Compound & Symmetry & System & Functional & Remark & Result \\
\hline
CaMgSi2N4 & I-4 & wavelength: 1064 & crystal optics for second-harmonic generation (r²SCAN's bands, shifted to HSE06's gap) & - & birefringence (λ = 1064 nm) 0.023 \\
Sr2(BH4)I3 & Pm, No. 6 & wavelength: 1064 & crystal optics for second-harmonic generation (r²SCAN's bands, shifted to HSE06's gap) & - & birefringence (λ = 1064 nm) 0.033; shortest phase-matched second-harmonic wavelength 573 nm \\
Li3LaSb2 (lithium lanthanum antimonide) & P-3m1, No. 164 & - & an independent-particle absorption spectrum (r²SCAN+rVV10, shifted to G0W0's gap) & - & birefringence (λ = 1064 nm) 0.312; n(1064 nm) 4.15; calculated absorption onset relative to the band gap 0.83 eV \\
NaInTe2 (sodium indium telluride) & I4/mcm, No. 140 & - & an independent-particle absorption spectrum (r²SCAN+rVV10, shifted to G0W0's gap) & on G0W0's gap & birefringence (λ = 1064 nm) 0.317; n(1064 nm) 2.86 \\
NaReP2 (sodium rhenium phosphide) & P6_3/mmc, No. 194 & - & an independent-particle absorption spectrum (r²SCAN+rVV10, shifted to G0W0's gap) & - & birefringence (λ = 1064 nm) 1.090; n(1064 nm) 3.91; calculated absorption onset relative to the band gap 0.10 eV \\
KNaTeO3 & R3 & wavelength: 1064 & crystal optics for second-harmonic generation (r²SCAN+rVV10's bands, shifted to HSE06's gap) & - & birefringence (λ = 1064 nm) 0.043; shortest phase-matched second-harmonic wavelength 397 nm \\
Sr2ZnWN4 (strontium zinc tungsten nitride) & I-4, No. 82 & wavelength: 1064 & crystal optics for second-harmonic generation (r²SCAN's bands, shifted to HSE06's gap) & - & birefringence (λ = 1064 nm) 0.110; shortest phase-matched second-harmonic wavelength 491 nm \\